First-principles data

HSE06 on r2SCAN geometries gives an In atom (neighbours O at 2.07, 2.08, 2.08, 2.23 and 2.38 Å; nearest metal In at 2.97 Å; 6.09 Å from the defect) at an O vacancy holding one H (charge 0; as H on metal; the missing O was bonded to 2 In and 1 Zn; nearest metals Zn at 1.8 Å, In at 1.8 Å, In at 3.3 Å, Ga at 3.5 Å and In at 3.5 Å) in amorphous In-Ga-Zn oxide (In:Ga:Zn = 4:2:3) (remark: a learned potential made the glass; it may ionize in a larger cell; this form is never the stable one in HSE06) a net s spin on the atom (in its PAW sphere) of 0.002 electrons, a net p spin on the atom (in its PAW sphere) of 0.000 electrons and a net d spin on the atom (in its PAW sphere) of 0.001 electrons.
LAK on r2SCAN geometries predicts that a Zn atom (neighbours O at 1.94, 1.99, 2.00 and 2.02 Å; nearest metal Zn at 2.83 Å; 3.67 Å from the defect) at an O vacancy (charge +1; the missing O was bonded to 2 In and 1 Zn; nearest metals In at 2.1 Å, Zn at 2.4 Å, Zn at 2.8 Å, Zn at 3.7 Å and Ga at 4.0 Å) in amorphous InGaZnO4 with a low mass density of 4.75 g cm⁻³ (remark: a learned potential made the glass; this form is never the stable one in HSE06) has a net s spin on the atom (in its PAW sphere) of 0.003 electrons, a net p spin on the atom (in its PAW sphere) of 0.002 electrons and a net d spin on the atom (in its PAW sphere) of 0.002 electrons.
r2SCAN meta-GGA gives an O atom (neighbours Ga at 1.87 Å (which has 4 O), Ga at 1.87 Å (4 O), Ga at 2.27 Å (5 O); 2.55 Å from the defect) at an O vacancy holding one H (charge 0; as H on metal; the missing O was bonded to 3 Ga; nearest metals Ga at 2.1 Å, Ga at 2.3 Å, Ga at 2.5 Å, Ga at 3.2 Å and In at 3.4 Å) in In-Ga-O in the amorphous phase (In:Ga at. ratio 1:5) (remark: a learned potential made the glass; this form is never the stable one in HSE06) a net s spin on the atom (in its PAW sphere) of 0.009 electrons and a net p spin on the atom (in its PAW sphere) of 0.061 electrons.